Calculated properties

The band of the symmetric C-H stretch of CH3 bonded to Al (2 modes per cell) at the reacting site after the step Hf-O-H* + AlMe3 → Hf-O-AlMe2* + CH4 (earlier: HfCl4 binds at O-H and loses Cl as HCl, then H2O replaces the grafted group's Cl with OH, releasing HCl (three times)) on Q³ α-cristobalite SiO2(101) surface (4.9 SiOH nm⁻²) (supercell cross-section 1.6 nm²) was studied in r²SCAN+rVV10 (remark: the product may have lower forms), where its mean bond distance of the stretching bonds equals 1.097 angstrom and its Cartesian harmonic force constant k coupling the two atoms along their bond equals 29.5 eV/Å².